Calculated properties

crystal, case, functional, remark, result
a stack of Al-doped HfO2/SiO2 on Si(001), "interface 1, the upper (001) face of Si against SiO2", hybrid DFT (HSE06), one small model of the interface; this method missed its lab check, "valence band discontinuity, E_v(Si) − E_v(amorphous SiO2) 3.61 eV; conduction band offset (CBO) of amorphous SiO2 relative to Si, positive if the amorphous SiO2 CBM is higher 2.73 eV"
t-HfO2:Mg (P42/nmc) with 6.25% Mg on the cation sublattice and 3.12% charge-compensating V_O on the O sublattice, "epitaxial constraint: polar phase (111), biaxial strain +2%, orientation of lowest energy for this phase, 1 SQS, Hf30Mg2O62", DFT (r2SCAN), "not checked against measurements; the tetragonal cell is distorted, and is tetragonal only on average", shortest cell edge in the pseudocubic setting 5.087 Å; intermediate pseudo-cubic cell parameter 5.094 Å; longest pseudocubic lattice constant 5.187 Å